1. free-standing (01-11) film of 6 cation layers cut from hexagonal (P-3m1) La2O3, indices based on a 3.9 × 3.9 × 6.1 Å unit cell, 2×1 supercell, coverage of 5 H2O per 55 Å² on each side: r2SCAN+rVV10 (remark: not checked against measurements) mean bond length of H2O bound to 1 cation (at the surface) 2.72 Å, mean Bader charge of H2O bound to 1 cation (at the surface) -0.06 e, mean bond length of H2O bound to 2 cations (at the surface) 2.81 Å, mean Bader charge of H2O bound to 2 cations (at the surface) -0.04 e
2. a free-standing (101) film of 8 cation layers cut from polar orthorhombic (Pca21) ZrO2, polar axis c, with 3 H2O taken up on each face per 37 Å² cell: r2SCAN+rVV10 (remark: not checked against measurements; it may have no barrier to the lower form; only metastable) mean bond length of H2O bound to 1 cation (at the polarization's negative face) 2.35 Å, mean Bader charge of H2O bound to 1 cation (at the polarization's negative face) 0.00 e